Calculated properties

Crystal & Method & Remark & Result \\
\hline
GaP0.3125Sb0.6875/AlP0.4375Sb0.5625 on InP(001) & HSE06 + spin-orbit coupling & - & hole barrier from the first layer into the second 0.562 eV; calculated second layer's gap 1.367 eV \\
KSbO$_{3}$/NaNbO$_{3}$ interface, coherently strained to (001)-oriented NaNbO$_{3}$ & a dielectric-dependent hybrid + spin-orbit coupling & - & hole barrier from the first layer into the second -0.398 eV; calculated first layer's gap 1.745 eV; calculated second layer's gap 3.531 eV \\
β-Al1.5In0.5O3/β-Al0.25Ga1.75O3 on β-Al0.25Ga1.75O3(001) & a dielectric-dependent hybrid + spin-orbit coupling & this method failed a lab check: barrier for holes & hole barrier from the first layer into the second -0.264 eV \\
Al0.6875Ga0.3125N/Al0.875Ga0.125N on AlN(0001) & HSE06 + spin-orbit coupling & this method failed a lab check: barrier for holes & hole barrier from the first layer into the second 0.222 eV \\
Hg$_{0.1875}$Zn$_{0.8125}$S$_{0.25}$Se$_{0.75}$/Ge interface, coherently strained to (110)-oriented Ge & HSE06 + spin-orbit coupling & - & hole barrier from the first layer into the second -1.307 eV; calculated first layer's gap 1.835 eV; calculated second layer's gap 0.716 eV \\
La$_{0.5}$Bi$_{0.5}$AlO$_{3}$/SrZr$_{0.5}$Ge$_{0.5}$O$_{3}$ interface, coherently strained to (001)-oriented LSAT & a dielectric-dependent hybrid + spin-orbit coupling & - & hole barrier from the first layer into the second 0.743 eV; calculated first layer's gap 4.371 eV; calculated second layer's gap 6.812 eV \\
β-AlGaO$_{3}$/β-Al$_{0.75}$In$_{0.25}$GaO$_{3}$ interface, coherently strained to (001)-oriented β-Al$_{0.75}$In$_{0.25}$GaO$_{3}$ & a dielectric-dependent hybrid + spin-orbit coupling & this method failed a lab check: barrier for holes & hole barrier from the first layer into the second -0.063 eV \\
AlP$_{0.625}$Sb$_{0.375}$/Zn$_{0.9375}$Mg$_{0.0625}$Se interface, coherently strained to (110)-oriented Ge & HSE06 + spin-orbit coupling & - & hole barrier from the first layer into the second 1.082 eV; calculated first layer's gap 1.252 eV; calculated second layer's gap 2.373 eV \\
ZnS$_{0.25}$Se$_{0.75}$/Ge interface, coherently strained to (110)-oriented Ge & HSE06 + spin-orbit coupling & - & hole barrier from the first layer into the second -1.631 eV; calculated first layer's gap 2.370 eV; calculated second layer's gap 0.716 eV \\
ZnSe/In$_{0.25}$Ga$_{0.75}$P interface, coherently strained to (110)-oriented Ge & HSE06 + spin-orbit coupling & - & hole barrier from the first layer into the second -0.525 eV; calculated first layer's gap 2.319 eV; calculated second layer's gap 1.904 eV \\
Zn0.125Cd0.875Se0.875Te0.125/In0.1875Al0.8125P0.0625Sb0.9375 on GaSb(110) & HSE06 + spin-orbit coupling & - & hole barrier from the first layer into the second -1.064 eV; calculated first layer's gap 1.289 eV; calculated second layer's gap 1.274 eV \\
PbTiO3/Sr0.5Pb0.5HfO3 on PrScO3(001) & a dielectric-dependent hybrid + spin-orbit coupling & - & hole barrier from the first layer into the second 0.284 eV; calculated first layer's gap 2.304 eV; calculated second layer's gap 4.147 eV \\
β-Al$_{0.25}$In$_{0.25}$Ga$_{1.5}$O$_{3}$/β-Ga$_{2}$O$_{3}$ interface, coherently strained to (−201)-oriented β-Al$_{0.25}$In$_{0.25}$Ga$_{1.5}$O$_{3}$ & a dielectric-dependent hybrid + spin-orbit coupling & this method failed a lab check: barrier for holes & hole barrier from the first layer into the second 0.076 eV \\
CaHf$_{0.75}$Sn$_{0.25}$O$_{3}$/Sr$_{0.5}$Ca$_{0.5}$Zr$_{0.75}$Ti$_{0.25}$O$_{3}$ interface, coherently strained to (001)-oriented NdScO$_{3}$ & a dielectric-dependent hybrid + spin-orbit coupling & - & hole barrier from the first layer into the second -0.179 eV; calculated first layer's gap 6.530 eV; calculated second layer's gap 4.868 eV \\
NaNbO$_{3}$/LaAlO$_{3}$ interface, coherently strained to (001)-oriented LaAlO$_{3}$ & a dielectric-dependent hybrid + spin-orbit coupling & - & hole barrier from the first layer into the second -0.085 eV; calculated first layer's gap 3.529 eV; calculated second layer's gap 5.680 eV \\
β-Al$_{0.25}$In$_{0.5}$Ga$_{1.25}$O$_{3}$/β-AlIn$_{0.25}$Ga$_{0.75}$O$_{3}$ interface, coherently strained to (010)-oriented β-Ga$_{2}$O$_{3}$ & a dielectric-dependent hybrid + spin-orbit coupling & this method failed a lab check: barrier for holes & hole barrier from the first layer into the second 0.189 eV \\
Al$_{0.9375}$Ga$_{0.0625}$N/Al$_{0.4375}$Ga$_{0.5625}$N interface, coherently strained to (0001)-oriented AlN & HSE06 + spin-orbit coupling & this method failed a lab check: barrier for holes & hole barrier from the first layer into the second -0.454 eV \\
PbSnO$_{3}$/Ba$_{0.5}$Sr$_{0.5}$Zr$_{0.25}$Sn$_{0.75}$O$_{3}$ interface, coherently strained to (001)-oriented PbSnO$_{3}$ & a dielectric-dependent hybrid + spin-orbit coupling & - & hole barrier from the first layer into the second 0.996 eV; calculated first layer's gap 3.003 eV; calculated second layer's gap 5.093 eV \\
Al0.6875Ga0.3125N/Al0.9375Ga0.0625N on AlN(0001) & HSE06 + spin-orbit coupling & this method failed a lab check: barrier for holes & hole barrier from the first layer into the second 0.252 eV \\
SrSnO$_{3}$/Ba$_{0.5}$Ca$_{0.5}$ZrO$_{3}$ interface, coherently strained to (001)-oriented Ba$_{0.5}$Ca$_{0.5}$ZrO$_{3}$ & a dielectric-dependent hybrid + spin-orbit coupling & - & hole barrier from the first layer into the second -0.084 eV; calculated first layer's gap 4.030 eV; calculated second layer's gap 5.555 eV \\
β-Al$_{0.5}$In$_{0.25}$Ga$_{1.25}$O$_{3}$/β-Al$_{0.5}$Ga$_{1.5}$O$_{3}$ interface, coherently strained to (−201)-oriented β-Al$_{0.5}$In$_{0.25}$Ga$_{1.25}$O$_{3}$ & a dielectric-dependent hybrid + spin-orbit coupling & this method failed a lab check: barrier for holes & hole barrier from the first layer into the second 0.147 eV \\
β-Al0.75In0.5Ga0.75O3/β-Al0.25Ga1.75O3 on β-Al0.25Ga1.75O3(010) & a dielectric-dependent hybrid + spin-orbit coupling & this method failed a lab check: barrier for holes & hole barrier from the first layer into the second 0.050 eV \\
GaAs/Ge$_{0.96875}$Sn$_{0.03125}$ interface, coherently strained to (110)-oriented Ge & HSE06 + spin-orbit coupling & - & hole barrier from the first layer into the second -0.651 eV; calculated first layer's gap 1.306 eV; calculated second layer's gap 0.579 eV \\
Ba0.5Pb0.5TiO3/KSbO3 on SrTiO3(001) & a dielectric-dependent hybrid + spin-orbit coupling & - & hole barrier from the first layer into the second 1.523 eV; calculated first layer's gap 2.465 eV; calculated second layer's gap 1.436 eV \\